trigonal Ag2PtNi intermetallic (space group P3m1, #156); SevenNet-0 (machine-learned potential); heat of formation 0.10 eV atom⁻¹
trigonal ordered Hf1.5Zr1.5C2 (space group P3m1, #156); r2SCAN; heat of formation -0.89 eV atom⁻¹
tetragonal strontium magnesium tungsten oxide Sr2MgWO6 (space group P4/mcc, #124); PW91 (remark: doubtful: it includes the strain energy of another functional's geometry); heat of formation -2.71 eV atom⁻¹
trigonal silver cadmium titanium oxide Ag2CdTiO4 (space group P-3m1, #164); r2SCAN (remark: doubtful: it includes the strain energy of another functional's geometry); heat of formation -1.34 eV atom⁻¹
rhombohedral ordered Mg0.5Hg0.5S (space group R3m, #160); LDA (remark: doubtful: it includes the strain energy of another functional's geometry); heat of formation -0.73 eV atom⁻¹
monoclinic C1 O8 Si3 (space group C2, #5); SevenNet-l3i5+D3(BJ) (machine-learned potential); heat of formation -2.30 eV atom⁻¹
tetragonal Ba1 Eu1 Ge4 P4 (space group P42mc, #105); PBE+U; heat of formation -0.51 eV atom⁻¹
monoclinic N4 Pb1 Si2 (space group P21/m, #11); PET-OMat-S (machine-learned potential); heat of formation -0.29 eV atom⁻¹